| formula | system | functional | remark | result |
|---|---|---|---|---|
| hydrogen-passivated Si$_{0.5}$Ge$_{0.5}$(100)-2×1 surface with a single H bonded to every dimer atom | etch step (*Ge)(*Si)Si(OH)2 + H2O(g) + H2O(g) → (*Si)Si(OH)3 + *GeH + H2O(g) (H2O breaking the Si-Ge back bond, with a second H2O as the proton's relay; once the site has reacted with 1 H2O), at the Si initially bonded to O at 1.64 and 1.65 Å, Si at 2.36 Å and Ge at 2.40 Å, breaking its 2.40 Å bond, 1.22 nm² cell | rev-vdW-DF2//r2SCAN+rVV10 | not checked against measurements; one random arrangement of the alloy | E$_{coads}$ (both molecules before reaction, negative when bound) -1.04 eV; overall reaction energy (isolated reactants to isolated products) -0.52 eV; ΔE (separated reactants → adsorbed products) -0.82 eV; desorption energy E$_{des}$ of the volatile product 0.30 eV |
| α-cristobalite SiO$_2$ cut along the (101) plane and hydroxylated to 4.9 Q³ Si–OH groups per nm² | etch step (*O)SiF2(CH3) + HF(g) + NH3(g) → *OH + NH3(g) + SiF3(CH3)(g) (HF breaking the last Si-O back bond, with NH3 as the proton's relay), supercell cross-section 1.63 nm² | RPBE//r2SCAN+rVV10 | not checked against measurements; a proton is already shared or passed in the adsorbed state | E$_{coads}$ (both molecules before reaction, negative when bound) -1.00 eV |
| β-Si$_3$N$_4$(0001) with 6.0 Si-H and 6.0 NH per 100 Å² | etch step (*N)2(*NH)SiH + HF(g) + HF(g) → (*N)2SiHF···*NH2 + HF(g) (HF adding across the Si-N back bond (to *NH), with a second HF as the proton's relay), supercell cross-section 1.50 nm² | HSE06-D3(BJ)//r2SCAN+rVV10 | not checked against measurements | E$_{coads}$ (both molecules before reaction, negative when bound) -0.95 eV; overall reaction energy (isolated reactants to isolated products) 0.08 eV; ΔE (separated reactants → adsorbed products) -0.41 eV; desorption energy E$_{des}$ of the volatile product 0.50 eV |